Crystal  System  Method  Remark  net areal density of Ir atoms added per cycle at 300 °C [atoms/nm²]  net areal density of Ir atoms added per cycle at 400 °C [atoms/nm²]
thermal atomic layer deposition of iridium on the Ir(100) surface from Ir(EtCp)(cod) followed by O$_{3}$ and then H$_{2}$  doses: 10 Pa for 2 s then 100 Pa for 10 s then 100 Pa for 10 s, with 5 s purges, cod: 1,5-cyclooctadiene  a mean-field microkinetic model on r2SCAN+rVV10//rev-vdW-DF2 (worse than guessing on published processes)  this model missed its lab check; the model has no sink for the precursor's carbon, so any that stays limits growth; self-limited growth  1.6  1.4